Calculated properties

When FeRu4Al5 (space group P4/mmm) is calculated with r²SCAN, the mean Bader basin volume (Fe) is 16.1 Å³, the mean Bader basin volume (Ru) is 22.2 Å³ and the mean Bader basin volume (Al) is 5.4 Å³.
We ran r²SCAN on InRhSc (space group Cmcm) and found that its mean Bader basin volume (Sc) is 11.7 Å³, its mean Bader basin volume (Rh) is 20.7 Å³ and its mean Bader basin volume (In) is 24.0 Å³.
We ran r2SCAN+U on CeLaO4Rb2 (space group P2/m) and found that its mean Bader basin volume (Rb) is 25.1 Å³, its mean Bader basin volume (La) is 19.4 Å³, its mean Bader basin volume (Ce) is 18.8 Å³ and its mean Bader basin volume (O) is 16.8 Å³.
When As4Cr3Rh (space group P2/m) is calculated with r²SCAN, the mean Bader basin volume (Cr) is 11.0 Å³, the mean Bader basin volume (Rh) is 16.1 Å³ and the mean Bader basin volume (As) is 20.9 Å³.
When ordered FeGe0.5Si0.5 (space group P4/mmm) is calculated with r²SCAN, the mean Bader basin volume (Fe) is 10.8 Å³, the mean Bader basin volume (Ge) is 11.9 Å³ and the mean Bader basin volume (Si) is 10.2 Å³.
When Cl6GeU (space group R-3) is calculated with r2SCAN+U, the mean Bader basin volume (U) is 19.2 Å³, the mean Bader basin volume (Ge) is 16.4 Å³ and the mean Bader basin volume (Cl) is 31.7 Å³.
We ran r²SCAN on FeRuSiTi (space group F-43m) and found that its mean Bader basin volume (Ti) is 8.4 Å³, its mean Bader basin volume (Fe) is 12.0 Å³, its mean Bader basin volume (Ru) is 16.8 Å³ and its mean Bader basin volume (Si) is 12.1 Å³.
When NbRh4Sc3 (space group P4/mmm) is calculated with r²SCAN, the mean Bader basin volume (Sc) is 10.0 Å³, the mean Bader basin volume (Nb) is 14.2 Å³ and the mean Bader basin volume (Rh) is 21.6 Å³.
We ran r²SCAN on AsNaS4Yb (space group Ama2) and found that its mean Bader basin volume (Na) is 9.6 Å³, its mean Bader basin volume (Yb) is 16.8 Å³, its mean Bader basin volume (As) is 14.2 Å³ and its mean Bader basin volume (S) is 29.6 Å³.
When Hf3Zr4Co2 (space group C2/m) is calculated with r²SCAN, the mean Bader basin volume (Hf) is 19.4 Å³, the mean Bader basin volume (Zr) is 21.6 Å³ and the mean Bader basin volume (Co) is 20.2 Å³.
When CrPt14W (space group P4/mmm) is calculated with r²SCAN, the mean Bader basin volume (W) is 12.2 Å³, the mean Bader basin volume (Cr) is 9.2 Å³ and the mean Bader basin volume (Pt) is 15.8 Å³.
We ran r2SCAN+rVV10 on VS2 (vanadium disulfide) (space group R-3m) and found that its mean Bader basin volume (V) is 8.6 Å³ and its mean Bader basin volume (S) is 22.8 Å³.